Computed values

Q: What does DFT (r2SCAN) give for Hf8Mo (space group I4/mmm)?
A: The average volume per atom is 21 Å^3/atom.

Task: estimate the DFT-PBEsol result for Ag3LaAs2 (space group P-3m1).
Answer: incompressibility 91 GPa

Task: estimate the MACE-MPA-0 (machine-learned potential) result for LaLuGeN2O2 (space group P3m1) (remark: doubtful: the cell is unstable against strain in DFT).
Answer: Hill shear modulus 18.24 GPa, polycrystalline Young's modulus (Hill) 51.86 GPa, second-order elastic constant C11 144.7 GPa, second-order elastic constant C12 86.29 GPa, second-order elastic constant C13 73.99 GPa and second-order elastic constant C33 260.1 GPa

Task: estimate the hybrid DFT (HSE06) result for Ag3P11 (space group Cm) (-2% (100) biaxial strain).
Answer: E_onset (α = 10 μm⁻¹) 2.345 eV, optical reflectivity at a wavelength of 589 nm 34.92 %, index of refraction at 589 nm 3.878, 589 nm extinction coefficient 0.202, index of refraction at 193 nm 1.939 and 193 nm extinction coefficient 2.378

Task: estimate the MGGAC result for NbPd2 (space group Immm).
Answer: DOS near E_F (about ±0.2 eV) 0.593 states/eV per atom and average band velocity magnitude at E_F 5.660 10⁵ m/s

Task: estimate the optB88-vdW result for C5H8Se3 (space group C2/c).
Answer: average electron effective mass 2.23 m_0

Q: What does MACE-MPA-0 (machine-learned potential) give for Ni2AuAl (space group P4/mmm)?
A: The incompressibility is 153 GPa.

Q: What does WC give for AuPAs (space group P213)?
A: The DOS near E_F (about ±0.4 eV) is 0.419 states/eV per atom.

Task: estimate the LDA+U result for FeBi2O6 (space group Pnnm) (at 20 GPa).
Answer: DOS near E_F (about ±0.4 eV) 0.287 states/eV per atom, spin polarization near E_F 13.89 % and max. atomic spin moment m_s 3.624 μ_B

Task: estimate the DFT (r2SCAN) result for La4NiPdN4 (space group Cmmm) (+1.2% (001) biaxial strain).
Answer: strain energy E_s 3.506 meV atom⁻¹ and mean in-plane stress (negative in compression) 2.769 GPa

Q: What does B1WC give for Ag2PdF3Br (space group Amm2) (at the lattice parameters of K2PdF3Br)?
A: The theoretical energy gap is 2.1 eV.

Task: estimate the DFT (r2SCAN) result for Pb2CdSnTe4 (space group Cccm) (-0.8% uniaxial strain along [100]).
Answer: maximum first-shell bond length around tin 3.184 Å and average strain perpendicular to the loading direction 0.242 %